Computed values

At the DFT (LDA) level, a neutral antimony-on-scandium antisite defect (SbSc) (13-fold site) in CoSc4Sb in C2/c (24 atoms per supercell) shows a computed energy gap between occupied and unoccupied states of 0.000 eV. According to hybrid DFT (HSE06), a neutral barium-on-lanthanum antisite defect (BaLa) (site 1 of 2) in La5BaS8 in I-4 (28 atoms per supercell) has a DOS within ~0.4 eV of E_F of 0.423 states/eV per atom. According to r2SCAN+rVV10, a neutral Hf-on-Pt antisite in HfPtS2Se2 in P-3m1 (24-atom cell) has an average outward movement of the atoms coordinating the defect site of 0.152 Å and a maximum host-atom displacement of 0.273 Å. According to r2SCAN+SOC, Ru6NbTi5 in Immm (remark: doubtful: it includes the strain energy of another functional's geometry) has a heat of formation of -0.75 eV atom⁻¹. According to DFT (PBEsol), an arsenic substitutional on phosphorus (AsP) in ZrP2O7 in Pnnm (1 of 8 replaced) has a computed maximum bandgap in the neighbourhood of the Fermi energy of 4.302 eV and a computed energy gap between occupied and unoccupied states of 4.302 eV. According to HSE06@PBE, SnGeBi4Te8 in Cm has a computed lowest direct bandgap of 0.283 eV. At the optB88-vdW level, GaNi4V in P-1 shows a DOS within ~0.4 eV of E_F of 0.851 states/eV per atom. According to HSEsol, a neutral selenium vacancy (VSe) (next to 1 Ga and 2 In) in a sheet of Ga3InSe3S (32 atoms per supercell) has a computed maximum bandgap in the neighbourhood of the Fermi energy of 1.847 eV and a computed energy gap between occupied and unoccupied states of 1.847 eV. According to DFT (r2SCAN), the (001) surface plane of Pt2W in Cmcm (6.8-Å-thick slab) has a γ_surf of 2.08 J/m2. At the HISS level, the (100) surface plane of AlGa2N2P in Imm2 (5.1-Å-thick slab) (remark: doubtful: it includes the strain energy of another functional's geometry) shows a γ_surf of 1.28 J/m2. According to DFT (r2SCAN), a nanosheet of MoWS3Te in Cm (1 monolayer) (remark: doubtful) has a VBM depth below vacuum of 6.07 eV. At the DFT (PBEsol) level, a niobium substitutional on lanthanum (NbLa) (site 1 of 2) in cubic La2O3 (1 of 16 replaced) (remark: doubtful: the cell isn't fully relaxed) shows a net μ_spin per cell of 1.036 Bohr magnetons and a maximum spin magnetic moment on a single atom of 0.455 Bohr magnetons. According to DFT (PBEsol), a neutral Al vacancy (site 1 of 2) in MgAl4O7 in C2/c (48-atom cell, from the pure elements) has an E_f of 12.44 eV. At the HSE12s level, B substituting for Zn in wurtzite ZnS in P63mc (1 in 18) (remark: doubtful) shows a net μ_spin per cell of 0.250 Bohr magnetons and a maximum spin magnetic moment on a single atom of 0.029 Bohr magnetons. At the BLYP level, Ga2NbZr3C2 in P3m1 shows a DOS within ~0.4 eV of E_F of 0.394 states/eV per atom. According to HISS, the (010) surface plane of MoSi3C4 in Cm (6.1-Å-thick slab) (remark: doubtful: it includes the strain energy of another functional's geometry) has a γ_surf of 2.30 J/m2. At the DFT (r2SCAN) level, the (101) surface plane of Al3Ag in P4/nmm (11.3-Å-thick slab) shows a computed bandgap energy of 0.00 eV. At the hybrid DFT (HSE06) level, a neutral Ca-on-Pt antisite (8-fold site) in Ca4Pt3Ag in R-3m (32-atom cell) shows a DOS within ~0.4 eV of E_F of 0.320 states/eV per atom. According to TM, neutral copper at an interstitial site (Cu_i) in AgFrF5 in C2/m (28 atoms per supercell) has a DOS within ~0.4 eV of E_F of 0.266 states/eV per atom. According to rev-vdW-DF2, MoSi2-type AlAu2 has a DOS within ~0.4 eV of E_F of 0.241 states/eV per atom. According to vdW-DF2, a sheet of ZnMoO4 in C2/c (1 layer) has an electron affinity (EA) of 5.07 eV. At the DFT (PBEsol) level, HfTiV2N4 in R3m shows a C33 of 497.5 GPa, a C44 of 209.9 GPa, a VRH Poisson's ratio of 0.262, an aggregate compressional wave velocity V_P of 7.940 km/s, a S-wave velocity of the polycrystalline material of 4.511 km/s and an elastic Debye temperature θ_D of 707.3 K. At the SCAN+rVV10 level, a neutral tin vacancy (VSn) (6-fold site) in Sn2Ge3SiN8 in R3m (28 atoms per supercell) shows a net μ_spin per cell of 4.001 Bohr magnetons and a maximum spin magnetic moment on a single atom of 0.485 Bohr magnetons. At the r2SCAN+rVV10 level, a sheet of W2SeTe3 in P2/m (2 layers) shows an electron affinity (EA) of 3.59 eV.